| Compound | Space group | Functional | Result |
|---|---|---|---|
| AgCo4NbTi2 | P2/m, #10 | GGA-PBEsol | average nearest-neighbor distance around Ti (CN = 8) 2.523 Å; average nearest-neighbor distance around Nb (CN = 8) 2.585 Å |
| Os6Ti2TaMg3 | Cmmm, #65 | r²SCAN | average nearest-neighbor distance around Ti (CN = 8) 2.655 Å |